According to DFT-LDA, FePdCu<sub>2</sub> [P4mm] has a net spin moment of 0.73 μ_B/atom.
According to OFR2, Mn2FeSi [F-43m] (remark: not the ground state; doubtful) has a net spin moment of 0.50 μ_B/atom.
According to HISS, Ba<sub>2</sub>CrSbO<sub>6</sub> [Fm-3m] has a net spin moment of 0.30 μ_B/atom.
At the r2SCAN meta-GGA level, Ag<sub>2</sub>RuBr<sub>6</sub> [Fm-3m] (constrained to the K<sub>2</sub>RuBr<sub>6</sub> lattice) shows a net spin moment of 0.22 μ_B/atom.
At the r²SCAN+SOC level, MnAgZnIn [P4mm] shows a net spin moment of 0.89 μ_B/atom.
At the HSE06 hybrid DFT level, MnSnS<sub>4</sub> [P2/m] (+3% [010]/[001] shear strain) shows a net spin moment of 0.50 μ_B/atom.
At the DFT-LDA level, Ba<sub>2</sub>Cu<sub>2</sub>MnO<sub>2</sub>Se<sub>2</sub> [I4/mmm] shows a net spin moment of 0.48 μ_B/atom.
According to PBEsol+SOC, Fe2BiNbO6 [R3] has a net spin moment of 0.80 μ_B/atom.
At the WC level, ScTiCo<sub>4</sub>Al<sub>2</sub> [P4/mmm] shows a net spin moment of 0.05 μ_B/atom.
At the DFT (PBEsol) level, NiCo<sub>2</sub>Pt [P4/mmm] shows a net spin moment of 1.17 μ_B/atom.
At the optB88-vdW level, MoN2F4 [P-1] shows a net spin moment of 0.29 μ_B/atom.
According to DFT (PBEsol), Sc<sub>5</sub>FePo<sub>6</sub> [P-31m] (remark: not the ground state) has a net spin moment of 0.26 μ_B/atom.
At the HSE06 hybrid DFT level, FeIr<sub>7</sub> [Fm-3m] (P = 20 GPa) (remark: not the ground state) shows a net spin moment of 0.58 μ_B/atom.
According to BLYP, TiAgF<sub>6</sub> [P-1] ((001) in-plane biaxial strain of +0.5%) has a net spin moment of 0.12 μ_B/atom.
At the HSE06 hybrid DFT level, NbIrTiAl [F-43m] (constrained to the NbIrCuAl lattice) shows a net spin moment of 0.75 μ_B/atom.
At the PBEsol+SOC level, hexagonal FeGe [P6/mmm] (-1.2% uniaxial strain along [1-100]) shows a net spin moment of 0.69 μ_B/atom. As measured, unstrained FeGe (B20, P213) has a saturation moment per atom of 0.5 μB (bulk, field-saturated helimagnet).
According to DFT-LDA, LiLu2RuO6 [P21/c] has a net spin moment of 0.30 μ_B/atom.
At the DFT (PBEsol) level, MgCr2O5 [Cmcm] shows a net spin moment of 0.50 μ_B/atom.
According to DFT-LDA, MnFe<sub>3</sub> [P6<sub>3</sub>/mmc] has a net spin moment of 2.78 μ_B/atom.
At the MS1 level, HfV<sub>2</sub>N [P4/nmm] (constrained to the HfTa<sub>2</sub>N lattice) (remark: doubtful: the cell isn't fully relaxed) shows a net spin moment of 0.25 μ_B/atom.
At the HSE12 level, RuTiAl [I4mm] (+4.5% [110]/[001] shear strain) shows a net spin moment of 0.33 μ_B/atom.
According to DFT (PBEsol), Mn<sub>2</sub>Pb<sub>3</sub>Se<sub>2</sub>Te<sub>3</sub> [R3m] (remark: not the ground state) has a net spin moment of 0.98 μ_B/atom.
According to r2SCAN meta-GGA, MoCu<sub>3</sub> [Pm-3m] (constrained to the MoZn<sub>3</sub> lattice) has a net spin moment of 0.60 μ_B/atom.
At the r2SCAN meta-GGA level, TaTiPd<sub>4</sub>Zn<sub>2</sub> [Cmmm] shows a net spin moment of 0.14 μ_B/atom.
At the rMS-RPBEl level, B2 NiMn [Pm-3m] shows a net spin moment of 2.39 μ_B/atom.
According to r²SCAN+D3(BJ), V<sub>2</sub>MoS<sub>5</sub>Te [P3m1] has a net spin moment of 0.21 μ_B/atom.
According to PBEsol+SOC, CePt<sub>5</sub> [P6/mmm] has a net spin moment of 0.04 μ_B/atom.
According to r2SCAN meta-GGA, CsOsF<sub>6</sub> [R-3] (uniaxial strain ε = +1.5% along [1-100]) has a net spin moment of 0.38 μ_B/atom.
According to r2SCAN meta-GGA, Nb<sub>2</sub>FeZn<sub>3</sub> [R-3m] has a net spin moment of 0.00 μ_B/atom.
According to HISS, Ni4Ag4Ge [I4/mmm] (remark: doubtful: it relaxed to a cell whose proportions differ from the given one's by over 8%) has a net spin moment of 0.44 μ_B/atom.
According to HISS, V<sub>3</sub>InO<sub>6</sub> [R3] has a net spin moment of 0.60 μ_B/atom.
According to WC, Mn<sub>2</sub>PtGe [P4/mmm] (remark: doubtful: the result may owe much to the strain of another method's geometry) has a net spin moment of 1.54 μ_B/atom.